Calculated properties

formula; system; functional; remark; result
bare m-HfO2(-111) surface; "O atom (bonded to C; 2.9 Å above the adsorbate-free surface's top heavy atom; one of 2 alike) of intact adsorbed Mo(CO)6, coverage 0.76 per nm²"; PBEsol ΔSCF on r²SCAN+rVV10 geometries; its lab check passed, but had no case like this; "O 1s core ionization energy (relative to the vacuum level of the surface with no adsorbate, calibrated using one experimental peak) 538.21 eV; ΔBE(O 1s) vs. the substrate peak 2.56 eV"
amorphous Al2O3 surface with OH at an areal density of 7.2 nm⁻²; "surface O atom (bonded to 2 Al; 4.9 Å below the adsorbate-free surface's top heavy atom) beside reacted Hf(NEtMe)4 (turned into C12H33HfN4 (with H from the slab, on O)), coverage 0.45 per nm²"; PBEsol ΔSCF on r²SCAN+rVV10 geometries; "its lab check passed, but had no case like this; one small patch, and a learned potential made the glass; the surface is metastable, as it has a lower form; other products may be lower"; "O 1s core ionization energy (relative to the vacuum level of the surface with no adsorbate, calibrated using one experimental peak) 534.65 eV; ΔBE(O 1s) vs. the substrate peak -1.39 eV"
low-cristobalite SiO2 (101) facet terminated by single silanols at 4.9/nm²; "O atom (in C6H20HfLaN3O2; bonded to 2 H and La; donating an H bond to O) of the adsorbed product of the step La-O-H* + Hf(NMe2)4 → La-O-Hf(NMe2)3* + HNMe2 (earlier: LaCp3 binds at O-H and loses Cp as CpH, then H2O replaces the grafted group's Cp with OH, releasing CpH (twice)), coverage 0.61 per nm²"; PBEsol ΔSCF on r²SCAN+rVV10 geometries; "its lab check passed, but had no case like this; the product may have lower forms; less sure, as electrons probably drifted into a level that the hole pulls down"; "O 1s core ionization energy (relative to the vacuum level of the surface with no adsorbate, calibrated using one experimental peak) 539.39 eV; ΔBE(O 1s) vs. the substrate peak 1.45 eV"
p(2×1)-O/Mo(110) (0.5 ML, threefold hollow); "O atom (bonded to C, and to 2 Mo of the surface; O-C 1.29 Å, O-surface Mo 2.20 to 2.21 Å) of intact adsorbed Mo(CO)6, coverage 0.89 per nm²"; RPBE ΔSCF on r²SCAN+rVV10 geometries; "its lab check passed, but had no case like this; at best metastable, as a reacted form is lower"; O 1s core-level binding energy relative to EF (calibrated against one experimental peak) 531.64 eV
Ir(111) (clean surface); O atom (bonded to C) of intact adsorbed CO, coverage 0.98 per nm²; RPBE ΔSCF on r²SCAN+rVV10 geometries; -; O 1s core-level binding energy relative to EF (calibrated against one experimental peak) 532.05 eV
Si(100)-(2×1) slab with one OH at the same end of every dimer in a row and one H at the opposite end; "surface O atom (bonded to Si; accepting an H bond from O; 0.1 Å above the adsorbate-free surface's top heavy atom) beside reacted 1,3-dimethylimidazol-2-ylidene (turned into C5H9N2 (with H from the slab, with no bond to the surface)), coverage 0.85 per nm²"; r²SCAN ΔSCF on r²SCAN+rVV10 geometries; other products may be lower; O 1s core ionization energy (relative to the vacuum level of the surface with no adsorbate, calibrated using one experimental peak) 533.46 eV
O-precovered Ru(0001) (0.25 ML, hcp sites, 2×2); O atom (bonded to C, and to Ru of the surface) of intact adsorbed acetone, coverage 0.99 per nm²; PBEsol ΔSCF on r²SCAN+rVV10 geometries; -; O 1s core-level binding energy relative to EF (calibrated against one experimental peak) 532.00 eV
amorphous Al2O3 sandwiched between two Ru(0001) electrodes; mean line of the regular O atoms 3 to 5.5 Å from the metal in the amorphous Al2O3 in a stack; PBEsol ΔSCF on r²SCAN geometries; "one small model of the interface; the stack has a lower, rebuilt form; the oxide's binding energies are probably too high"; O 1s core-level binding energy referenced to EF and calibrated against one experimental peak 531.41 eV
stack of HfO2 (monoclinic, (010) orientation) between TiN(001) electrodes with its oxygen content raised by 3.7 atoms/nm²; "O atom (bonded to 4 Hf at 2.05 to 2.22 Å; 2.6 Å from the defect's centre; 4.5 Å into the monoclinic HfO2(010) from the electrode's outer plane) at interstitial O (2.0 Å into the monoclinic HfO2(010) from the electrode's outer plane) in a stack"; LAK ΔSCF on r²SCAN geometries; "atoms' shifts narrowly missed their lab check; one small model of the interface; includes a wider rearrangement of the stack; the oxide's binding energies are probably too high"; O 1s core-level binding energy referenced to EF and calibrated against one experimental peak 531.32 eV
Si0.5Ge0.5(100)-(2×1) with the dangling bond of every dimer atom saturated by one H; "O atom (bonded to O, and to Si of the surface; one of 2 alike) of intact adsorbed O3, coverage 0.82 per nm²"; PBEsol ΔSCF on r²SCAN+rVV10 geometries; "one random arrangement of the alloy; at best metastable, as a reacted form is lower; a bond of the surface opens; less sure, as electrons probably drifted into a level that the hole pulls down"; O 1s core ionization energy (relative to the vacuum level of the surface with no adsorbate, calibrated using one experimental peak) 537.05 eV